HSE06-D3//r²SCAN+rVV10 gives NF3 adsorbed on bare Si(100), with buckled dimers (p(2×2)) (coverage 0.85 per nm², reacted: split into N (on Si) and 3 × F (on Si), 3 F-N bonds opened) (remark: the same calculation in r2SCAN+rVV10 missed its lab check; other products may be lower) a reaction energy for chemisorption from the gas, with reaction at the surface (negative = exothermic) of -13.02 eV.